formula & space group & case & method & result \\
\hline
LuSeO$_{3}$F & P-1, triclinic & - & DFT (PBEsol) & median optical transition energy 9.179 eV \\
Pb$_{4}$GaTaO$_{8}$ & Cmmm, orthorhombic & using the Ba$_{4}$GaTaO$_{8}$ cell parameters & DFT (PBEsol) & median optical transition energy 5.104 eV \\
Zn$_{3}$S$_{2}$Se & P-4m2, tetragonal & - & r2SCAN meta-GGA & median optical transition energy 6.459 eV \\
LaSeH & P-6m2, hexagonal & using the LuSeH cell parameters & SCAN & median optical transition energy 5.986 eV \\
ordered Si$_{0.5}$Ge$_{0.5}$ & P-4m2, tetragonal & (100) biaxial strain, ε = +1.5% & r2SCAN meta-GGA & median optical transition energy 3.882 eV; E$_{strained}$ − E$_{unstrained}$ 5.531 meV atom⁻¹; avg. in-plane stress (+ = tension) 2.843 GPa \\
RaPtCl$_{6}$ & R-3m, rhombohedral & (0001) biaxial strain, ε = +1.5% & SG4 & median optical transition energy 6.015 eV; E$_{strained}$ − E$_{unstrained}$ 0.390 meV atom⁻¹; avg. in-plane stress (+ = tension) 0.254 GPa \\
WTeO$_{6}$ & R-3, rhombohedral & - & r2SCAN meta-GGA & median optical transition energy 5.649 eV \\
ZrS$_{2}$ (zirconium disulfide) & P6$_{3}$/mmc, hexagonal & - & MS-PBEl & median optical transition energy 4.923 eV \\
N (nitrogen) & Immm, orthorhombic & at p = 1.5 GPa & TASK & median optical transition energy 12.54 eV \\
MgLi$_{2}$SiS$_{4}$ & I-42m, tetragonal & using the MgLi$_{2}$SiSe$_{4}$ cell parameters & r2SCAN meta-GGA & median optical transition energy 7.423 eV \\
stillwellite-type lead borophosphate & - & (10-10) biaxial strain, ε = +2.4% & DFT (PBEsol) & median optical transition energy 8.780 eV; E$_{strained}$ − E$_{unstrained}$ 7.602 meV atom⁻¹; avg. in-plane stress (+ = tension) 4.315 GPa \\
ordered Ga$_{0.4}$Al$_{0.6}$P & Cm, monoclinic & under uniaxial strain of +1.5% in the [100] direction & N12 & median optical transition energy 4.744 eV \\
TiGeO4 & I-4 & on the lattice of SiGeO4 & G0W0+BSE & median optical transition energy 9.203 eV \\
MgAg$_{2}$GeSe$_{4}$ & Fmm2, orthorhombic & - & r2SCAN meta-GGA & median optical transition energy 4.753 eV; energy per atom referenced to the I-4 atomic arrangement 19.52 meV atom⁻¹ \\
PbN3Br & P2_1/m & cell parameters taken from PbN3Cl & MS1 & median optical transition energy 5.373 eV \\
HfSn$_{3}$O$_{8}$ & P422, tetragonal & - & DFT (PBEsol) & median optical transition energy 7.885 eV \\
PbSe (lead selenide) & I-43m, cubic & - & r2SCAN meta-GGA & median optical transition energy 4.859 eV \\
SrCaBi$_{4}$O$_{8}$ & Cm, monoclinic & - & SCAN+rVV10 & median optical transition energy 6.314 eV \\
Sn$_{2}$BiGaSe$_{2}$S$_{3}$ & Cm, monoclinic & using the Sn$_{2}$BiSbSe$_{2}$S$_{3}$ cell parameters & DFT (PBEsol) & median optical transition energy 2.781 eV \\
Pb2HgO2Cl2 & C2/m & +2.4% biaxial strain in the (010) plane & SCAN & median optical transition energy 6.331 eV \\
Ge$_{2}$Bi$_{2}$S$_{5}$ & P-3m1, trigonal & under biaxial strain of +2.4% in the (0001) plane, other dimensions fixed & r2SCAN+rVV10 & median optical transition energy 2.948 eV; E$_{strained}$ − E$_{unstrained}$ 10.11 meV atom⁻¹; avg. in-plane stress (+ = tension) 2.911 GPa \\
LaAlSe$_{2}$ & Cm, monoclinic & at p = 3 GPa & HSE06 hybrid DFT & median optical transition energy 3.876 eV \\
Sr$_{2}$BaAsPO$_{8}$ & R3m, rhombohedral & - & r2SCAN meta-GGA & median optical transition energy 11.71 eV \\
Cu$_{3}$AsS$_{4}$ & I-42m, tetragonal & at p = 6 GPa & r2SCAN meta-GGA & median optical transition energy 2.728 eV \\
ZnSiP$_{2}$ (zinc silicon phosphide) & Pna2$_{1}$, orthorhombic & - & r2SCAN meta-GGA & median optical transition energy 4.836 eV \\
Ca2ZrTiO6 & P4/mmm & - & DFT (PBEsol) & median optical transition energy 6.408 eV \\
Ag$_{3}$CuS$_{2}$ & I4$_{1}$/a, tetragonal & (001) biaxial strain, ε = +1.6% & DFT (PBEsol) & median optical transition energy 3.359 eV; E$_{strained}$ − E$_{unstrained}$ 0.742 meV atom⁻¹; avg. in-plane stress (+ = tension) 0.494 GPa \\
Cu$_{2}$BiScSe$_{4}$ & Amm2, orthorhombic & - & DFT (PBEsol) & median optical transition energy 2.569 eV \\
GeZrF6 & Cmme & - & r2SCAN meta-GGA & median optical transition energy 9.534 eV \\
In$_{2}$GaAlN$_{4}$ & Amm2, orthorhombic & under uniaxial strain of +1% in the [100] direction & DFT-LDA & median optical transition energy 5.830 eV \\
MgZnSnO$_{4}$ & Cm, monoclinic & - & r2SCAN meta-GGA & median optical transition energy 9.694 eV \\
MgHfPb$_{2}$O$_{6}$ & F-43m, cubic & - & r2SCAN meta-GGA & median optical transition energy 6.673 eV \\